Ag1 O3 Ta1 (R-3c), neutral tantalum vacancy (V_Ta), 40-atom cell, from the pure elements
functional: PBEsol
formation energy: 12.72 eV

TiRuO4, (010) film, about 13 Å thick ({110} on the underlying tetragonal axes), with Se for the outermost O
functional: WC
density of states within about 0.2 eV of the Fermi energy: 0.609 states/eV per atom
spin polarisation of the electronic states near the Fermi level: -2.94 %
maximum atom-resolved spin moment: 0.431 μB

α-PtO2 (P-3m1), 2D form, 5 layers
functional: PBE+D3(BJ)
CBM depth below vacuum: 5.56 eV

Mg1 Te3 Zn2 (P3m1), neutral oxygen at an interstitial site (O_i), 24-atom cell, from the pure elements
functional: PBEsol
formation energy: -1.57 eV

H2 O2 Zn1, neutral hydrogen vacancy (V_H) in a sheet, 35-atom cell
functional: PBE
remark: doubtful
ionization energy: 3.83 eV

VSnS2Se2 (C2/m), sheet, 2 layers
functional: vdW-DF2
density of states within about 0.2 eV of the Fermi energy: 0.506 states/eV per atom
spin polarisation of the electronic states near the Fermi level: 56.82 %
maximum atom-resolved spin moment: 1.084 μB

Br6 Cs2 K1 Rb3 (Cmmm)
functional: r2SCAN
remark: doubtful
harmonic mean of the directional hole effective masses: 1.293 m_0

Mg3 O4 Zn1 (Cmmm)
functional: r2SCAN
mean atomic volume: 9.4 A^3/atom